DFT results

O substituting for Ni in an off-center position in Al3Ni2 (space group No. 164) was studied in r2SCAN (remark: another form has nearly the same energy), where its point-defect relaxation volume from a 180-site supercell calculation equals 1.5 Å^3, its minimum interatomic distance between the defect atom and Al equals 1.77 angstrom, its O defect-atom offset from the site center, Δr equals 1.18 angstrom and its Bader charge on the O point-defect atom equals -1.83 e.